[N12] B2NP in P3m1: formation energy per atom = -0.29 eV atom⁻¹
[r2SCAN] Au2In2SeS3 in Cm: formation energy per atom = -0.50 eV atom⁻¹
[BLYP] BaLaAu2Zn2 in P-3m1: formation energy per atom = -0.73 eV atom⁻¹
[r²SCAN+rVV10] HfSn2GeO8 in Cmmm: formation energy per atom = -2.35 eV atom⁻¹
[HSE06] Pb3Ge5 in Pmm2: formation energy per atom = 0.22 eV atom⁻¹
[PBEsol] CuAl3As2Te2 in P-4m2: formation energy per atom = -0.35 eV atom⁻¹
[LDA] ScGaCO in R-3m: formation energy per atom = -1.58 eV atom⁻¹
[PET-OMat-S (machine-learned potential)] CdZn5S4Se2 in P3m1: formation energy per atom = -0.74 eV atom⁻¹
[HSE06] La2NiGaC in P4/mmm: formation energy per atom = -0.32 eV atom⁻¹
[HSE06] ZnPb3S4 in C2/m (remark: doubtful: it relaxed to a cell whose proportions differ from the given one's by over 8%): formation energy per atom = -0.56 eV atom⁻¹
[r2SCAN] RbSnP in R3m: formation energy per atom = -0.40 eV atom⁻¹
[r2SCAN] YInW2O8 in P-3m1: formation energy per atom = -2.49 eV atom⁻¹